Computed values

According to PBEsol (partly with r²SCAN force constants) + T-matrix and Boltzmann transport, a Ni interstitial defect in zinc oxide (defect charge +2, spin moment 2 μ$_B$, concentration 1·10²⁰ cm⁻³, neglecting scattering by free electrons and holes) (remark: the same calculation in r2SCAN missed its lab check on dopants that give free carriers; the defect's scattering is probably a little low; leaves out scattering by the defect's spin or reorientation) has an average rate of phonon scattering by defects at 1.5 THz of 5.0 ns⁻¹, an average rate of phonon scattering by defects at 2 THz of 47 ns⁻¹, an average rate of phonon scattering by defects at 3 THz of 84 ns⁻¹ and an average rate of phonon scattering by defects at 4 THz of 89 ns⁻¹.